First-principles data

amorphous SiO2 with 4.1 OH per nm², (benzene)(1,3-cyclohexadiene)ruthenium adsorbed on a full inhibitor layer of bis(dimethylamino)dimethylsilane (bound by SiMe2(NMe2)2 + H* → SiC4H12N* + C2H7N; 2.1 per nm²), less one molecule per cell,, 1.45 nm² cell, gas at 10 Pa
functional: transition-state theory on HSE06-D3(BJ)//r²SCAN+rVV10
remark: not checked against measurements; one patch of a glass that a learned potential made; the reference layer relaxed to a lower form; the slab has a lower form; with estimated vibrations
log10(θ) at adsorption-desorption equilibrium for the intact molecule, 250 °C, reactions ignored: -6.2